Computed values

When the reaction Ru(dmbd)(CO)3 → Ru(CO)3* + dmbd* (Ru(dmbd)(CO)3 = tricarbonyl(2,3-dimethylbutadiene)ruthenium) at a full inhibitor layer of butylphosphonic acid (bound by BuPO3H2 → PC4H10O3* + ½ H2; 5.6 per nm²) on bare TiN(100) (1.78 nm² cell, gas at 10 Pa) is calculated with transition-state theory on rev-vdW-DF2//r2SCAN+rVV10 (remark: not checked against measurements; a structure isn't fully relaxed; a surface atom is drawn up, over an unknown barrier; from a constrained structure, not a true saddle; its electronic state is in doubt; the inhibitors move aside, over an unknown barrier; with estimated vibrations), the log10 of the rate constant of the reaction from the adsorbed state in s⁻¹ (250 °C) is -83.5.
When an O atom (bonded to 1 In and 3 Zn; 3.03 Å from the defect) at an O vacancy (charge +2; the missing O was bonded to 1 Ga and 3 Zn; nearest metals Zn at 1.8 Å, Zn at 2.3 Å, Zn at 2.3 Å, Ga at 2.3 Å and Ga at 3.2 Å) in amorphous In-Ga-Zn oxide (In:Ga:Zn = 1:1:4) is calculated with LAK on r2SCAN geometries (remark: such values missed their lab check; a learned potential made the glass; includes a lasting rearrangement of the glass), the quadrupole coupling C_Q of ¹⁷O is 3.57 MHz.
We ran RPBE//rev-vdW-DF2 on cyclo[C(CCH₂)CHCH(O)CHCHCH]* + * → cyclo[C(CCH)CHCH(O)CHCHCH]* + H* over Mo(111) (remark: not checked against measurements) and found that its reaction energy (each species adsorbed separately) is -0.20 eV.
We ran DD-r2SCAN on F on O's site next to N on O's site in MgO [Fm-3m] (in its lowest form at each charge) (remark: the supercell may bias an open shell's anisotropy; not checked against measurements) and found that its lowest principal value of the elastic dipole (positive if it expands the crystal) (charge +1, Fermi level at the valence band top) is 3.1 eV, its middle principal value of the elastic dipole (positive if it expands the crystal) (charge +1, Fermi level at the valence band top) is 5.1 eV and its highest principal value of the elastic dipole (positive if it expands the crystal) (charge +1, Fermi level at the valence band top) is 8.0 eV.
When palladium in an interstitial position (Pdᵢ) in carbon [Fd-3m, #227] is calculated with DD-RSH-CAM (remark: a lower state may be missing; a further charge may be stable; this method missed its lab check), the highest stable charge is 2 e and the lowest stable charge is -2 e.
We ran transition-state theory on optB88-vdW//r2SCAN+rVV10 on the reaction OctPO3H2 → C8H18O3P* + H* (by O-H scission, opening one of the surface's Si-O bonds; OctPO3H2 = octylphosphonic acid) on methylated amorphous SiO2 (a model of SiOCH), with 2.8 Si-CH3 and 1.4 OH per nm² (2.90 nm² cell, gas at 10 Pa) (remark: r2SCAN+rVV10 missed its lab check on sticking probabilities; one patch of a glass that a learned potential made; the product can fall back, so it assumes a further step that takes 1 s; the slab may have a lower form; with estimated vibrations) and found that its log10 of the net rate per site in s⁻¹, ignoring competing reactions (150 °C) is -15.1, its log10 of the net rate per site in s⁻¹, ignoring competing reactions (250 °C) is -13.3, its log10 of the net rate per site in s⁻¹, ignoring competing reactions (350 °C) is -14.1 and its log10 of the net rate per site in s⁻¹, ignoring competing reactions (450 °C) is -14.7.
We ran rev-vdW-DF2//r2SCAN+rVV10 on the etch step *RuO3 + *Cl → RuO3Cl(g) (the Ru is an adatom, and takes Cl from the terrace) on Cl-covered Ru(0001) (6.0 Cl atoms per nm² on the terrace) (surface area of 1.01 nm² per cell) (remark: not checked against measurements; a higher saddle may lie on the way; the saddle may be that of another motion) and found that its activation barrier is 0.85 eV.
When an O atom (bonded to 1 In and 2 Ga; 2.93 Å from the defect) at interstitial H (charge -1; as H on metal; nearest metals Ga at 1.6 Å, Ga at 2.2 Å, In at 2.2 Å, Ga at 2.8 Å and Zn at 3.0 Å) in amorphous InGaZnO₄ cooled from the melt at 270 K/ps is calculated with DFT (r2SCAN) (remark: not checked against measurements; a learned potential made the glass; usually not the lowest form at this charge; without the cell's charged background, about 0.2 eV higher per unit of positive charge; with the core hole its sign may differ), the initial-state O 1s binding-energy shift (relative to its element's mean in the defect-free film) is -0.26 eV and the initial-state O 1s binding-energy shift (relative to the same atom without the defect) is -0.20 eV.
We ran r2SCAN+rVV10 on Mg+Ti co-substituted GaN in the zinc blende structure (cation site fractions: Mg 12.5%, Ti 12.5%) (fully relaxed Ga₃₆Mg₆Ti₆N₄₈ supercell, one special quasi-random structure) (remark: the same calculation in HSE06 missed its lab check) and found that its calculated band gap (counting any defect levels) is 2.31 eV.
We ran DFT (r2SCAN) on an O atom (bonded to 2 Ga and 1 Zn; 2.78 Å from the defect) at interstitial H (charge -1; as a hydroxyl; nearest metals Zn at 2.3 Å, Ga at 2.5 Å, Ga at 2.5 Å, Zn at 2.6 Å and Zn at 2.8 Å) in amorphous In-Ga-Zn oxide (In:Ga:Zn = 2:1:2) (remark: such values missed their lab check; a learned potential made the glass; metals trap two of the electrons, and in HSE06 such forms are almost never as stable as charge +1) and found that its quadrupole coupling C_Q of ¹⁷O is 5.25 MHz and its field-gradient asymmetry η is 0.40.
When chromium at the carbon position (Cr(C)) in 4H-silicon carbide (at the 2a Wyckoff position with 4 Si nearest neighbours, average distance 1.89 Å) is calculated with hybrid DFT (HSE06) (remark: a charge may not be stable; this method missed its lab check), the highest stable charge is 3 e.
We ran transition-state theory on rev-vdW-DF2//r2SCAN+rVV10 on the reaction N-H* + HfCl4 → N-HfCl3* + HCl at a full inhibitor layer of HCOOH (bound by HCOOH + NH2* → CHO2* + NH3; 4.3 per nm²), less one molecule per cell, on amorphous Si₃N₄ film surface with NH₂ and NH site densities of 4.3 and 4.3 nm⁻², respectively (1.16 nm² supercell, gas pressure 10 Pa) (remark: not checked against measurements; its edge-sharing tetrahedra may be unusually reactive; one patch of a glass that a learned potential made; the slab has a lower form; with estimated vibrations) and found that its log10 of the rate constant of the reaction from the adsorbed state in s⁻¹ (250 °C) is -1.0.
When the reaction CH3N* → CH3* + N* on Al-terminated θ-CuAl2(001) is calculated with harmonic transition-state theory on optB88-vdW//rev-vdW-DF2 (remark: the same calculation in rev-vdW-DF2 missed its lab check on barriers), the log10 of the forward rate constant in s⁻¹ (200 °C) is -3.6, the log10 of the forward rate constant in s⁻¹ (300 °C) is -0.6, the log10 of the forward rate constant in s⁻¹ (400 °C) is 1.6 and the log10 of the backward rate constant in s⁻¹ (300 °C, per site at unit coverages) is -4.2.
When YRh₄B₄ [P4₂/nmc, #137] (r2SCAN-optimized geometry) is calculated with r2SCAN + SOC, the product ρλ of resistivity and mean free path (constant mean free path, along a) is 13.1 ×10⁻¹⁶ Ω m², the product ρλ of resistivity and mean free path (constant mean free path, along c) is 17.6 ×10⁻¹⁶ Ω m² and the product ρλ of resistivity and mean free path (constant mean free path, from the conductivity's mean over directions) is 14.3 ×10⁻¹⁶ Ω m².
When F at a vacancy trap on the Al sublattice of trinickel aluminide [Pm-3m, #221] (1 Al and 2 Ni around F, one Ni hop giving V_Ni + Ni_Al, vacancy E_f included, relative to F in F₂(g) and removed Al in its elemental phase) is calculated with RPBE on rescaled r2SCAN geometries (remark: not checked against measurements; run without spin, though r2SCAN would give the crystal moments), the solution energy (without zero-point energy) is 2.15 eV and the solution energy (with zero-point energy from r2SCAN) is 2.16 eV.
We ran rev-vdW-DF2 on the reaction Co(acac)* → Co(CH3C(O)CHC(CH2)O)* + H* on Co(0001) (acac: acetylacetonate) (remark: this method puts whole depositions too far uphill) and found that its reaction energy (each species adsorbed separately) is -0.40 eV.